Computed values

r2SCAN+rVV10 on rescaled rev-vdW-DF2 geometries run on atomic fluorine incorporated interstitially just below the Al-terminated (100) facet of NiAl, the most weakly bound atom of an adsorbed layer of 10.6 F atoms/nm² (7 per cell), with the others left on the surface, most stable site up to 2.15 Å deep (remark: the same calculation in rev-vdW-DF2 missed its lab check on pure metals; reference state: metastable, as a structure with a displaced host atom lies lower) finished: energy relative to adsorbed F = 2.07 eV